Simulation summary

With DFT-HSE06, we obtain for monoclinic Na4H2ClBr in P2/m, no. 10 (at p = 6 GPa) a computed energy band gap of 5.21 eV. Calculations on trigonal RaSrPd2O6 in P3m1, no. 156 with TPSSh yield a computed energy band gap of 2.61 eV. Calculations on orthorhombic LaBrI2 in Cmcm, no. 63 (biaxially strained by +3% in the (010) plane, cell otherwise fixed) with r2SCAN+D3(BJ) yield a computed energy band gap of 2.78 eV. With DFT-HSE06, we obtain for NaNbS2 in P-6m2 a computed energy band gap of 1.00 eV.